DFT results

| Compound | System | Method | Remark | ε(+1/0) − E_VBM, Al₀.₂₅Ga₀.₇₅N [eV] |
|---|---|---|---|---|
| an N vacancy with added 2 H near the interface of Si3N4 on the polar faces of Al0.25Ga0.75N | 1.2 Å into the amorphous Si3N4 from interface 1, the metal face, (0001), of Al0.25Ga0.75N against Si3N4 | HSE06 | one site in one model; one charge is only metastable; this method missed its lab check | 3.97 |